Calculated properties

| crystal | symmetry | case | functional | result |
|---|---|---|---|---|
| orthorhombic WNbO$_{4}$ | Pmn2$_{1}$ | - | GGA-PBEsol | DOS within ~0.4 eV of E$_{F}$ 0.431 states/eV per atom |
| rhombohedral SnCo$_{4}$Mn$_{2}$Sb | R$\bar{3}$m | in the Mn$_{2}$Co$_{4}$GeSb lattice | GGA-PBE | DOS within ~0.2 eV of E$_{F}$ 0.305 states/eV per atom; spin polarization ratio near the Fermi energy 44.44 %; highest spin magnetic moment among all atomic sites 3.110 μB |
| hexagonal ZnPtLa$_{2}$Ge$_{2}$ | P$\bar{6}$m2 | - | GGA-PBEsol | mass density 8.384 g/cc; ⟨d$_{NN}$⟩ 2.714 angstrom; a-axis length 4.307 angstrom; unit cell dimension c 8.426 angstrom; avg. NN distance at the Zn site (3 neighbors) 2.487 angstrom |
| hexagonal Y | P6$_{3}$/mmc | under 6 GPa | AM05+SOC | DOS within ~0.2 eV of E$_{F}$ 1.783 states/eV per atom |